With PET-OMat-S (machine-learned potential), we obtain for Zr$_{6}$NO in R-3 a minimum optical phonon frequency ω$_{min}$ at the Γ point (imaginary modes negative) of 108.6 cm⁻¹. Calculations on CS$_{2}$ (carbon disulfide) in Pnma (under an applied pressure of 2 GPa) with HSE06+D3 yield a minimum optical phonon frequency ω$_{min}$ at the Γ point (imaginary modes negative) of 31.92 cm⁻¹. With PET-OMAD-S+D3(BJ) (machine-learned potential), we obtain for C$_{40}$H$_{60}$N$_{2}$O$_{6}$ in P-1 (under an applied pressure of 4 GPa) a minimum optical phonon frequency ω$_{min}$ at the Γ point (imaginary modes negative) of 60.75 cm⁻¹. Calculations on C3S8 in P-1 (at 1 GPa) with MACE-MPA-0+D3(BJ) (machine-learned potential) yield a minimum optical phonon frequency ω$_{min}$ at the Γ point (imaginary modes negative) of 40.83 cm⁻¹. Calculations on LiAl$_{2}$B$_{6}$ in P6/mmm with PET-OMAD-S (machine-learned potential) yield a minimum optical phonon frequency ω$_{min}$ at the Γ point (imaginary modes negative) of 277.6 cm⁻¹. With PET-OMat-S (machine-learned potential), we obtain for MgAg$_{2}$SiS$_{2}$TeSe in Cc a minimum optical phonon frequency ω$_{min}$ at the Γ point (imaginary modes negative) of 26.53 cm⁻¹. With PET-MAD-S 1.6 (machine-learned potential), we obtain for Rb$_{3}$NaAu$_{2}$P$_{2}$ in Pm a minimum optical phonon frequency ω$_{min}$ at the Γ point (imaginary modes negative) of 36.92 cm⁻¹. Calculations on SbTaO4 in Cmc21 with PET-OMAD-S (machine-learned potential) yield a minimum optical phonon frequency ω$_{min}$ at the Γ point (imaginary modes negative) of 50.12 cm⁻¹.